First-principles data

Calculations on Hᵢ in tetragonal CdAl₂SiSb₄ (I4̄2m) with r2SCAN+rVV10, against HSE06's band edges yield an EC − ED of 0.92 eV, an acceptor transition level relative to the valence band maximum of 0.52 eV, a deepest defect level measured from the nearest band edge of 0.52 eV and a formation energy of interstitial H⁺ with the Fermi level at the valence band maximum of 1.24 eV. Calculations on As_Se in monoclinic LiCuAl₂Se₂S₂ (C2) with r2SCAN, against HSE06's band edges yield an EC − ED of 2.79 eV, an acceptor transition level relative to the valence band maximum of 1.44 eV, a deepest defect level measured from the nearest band edge of 1.44 eV, an E_peak of the acceptor emission of 1.52 eV and a classical capture barrier of 1.68 eV.